Simulation summary

* Ti2MoSb [P4/mmm], (110) facet, 9.6 Å thin film: DFT (PBEsol) vacuum work function 4.4 eV
* Ti3Sn [Cmcm], (110) surface, 5.0 Å film: DFT (PBEsol) vacuum work function 4.5 eV
* ZrPdSn [Pnma], (100) facet, 13.0 Å thin film: DFT (PBEsol) vacuum work function 4.4 eV
* HfRhAs, (10-10)-cut slab, about 11 Å thick, orientation given in the ordered crystal's axes, with zirconium in place of the outermost hafnium: hybrid DFT (HSE06) vacuum work function 3.3 eV
* TiRuO4 [P21/c], (001) surface, 9.7 Å film: DFT (r2SCAN) vacuum work function 5.7 eV
* Hf3SnSe8 [P2/m], 2D form, 2L: rev-vdW-DF2 vacuum work function 6.0 eV
* PtCu3 [I4/mmm], (100) facet, 5.6 Å thin film: GAM vacuum work function 4.6 eV
* Mg4La3 [I4/mmm], (101) facet, 10.3 Å thin film: DFT (PBEsol) vacuum work function 3.3 eV
* CaY2Ag6 [P6/mmm], (10-10) facet, 7.0 Å thin film: r2SCAN+SOC vacuum work function 3.8 eV
* AgSnBi [I4mm], (100) facet, 8.4 Å thin film: DFT (r2SCAN) vacuum work function 4.2 eV
* BSi2P [I-42d], (110) facet, 8.8 Å thin film: HSE12s (remark: doubtful: the run may have ended in a false, metastable or unconverged electronic or spin state) vacuum work function 4.7 eV
* W4Mo3 [C2/m], (110) facet, 8.6 Å thin film: DFT (r2SCAN) vacuum work function 4.5 eV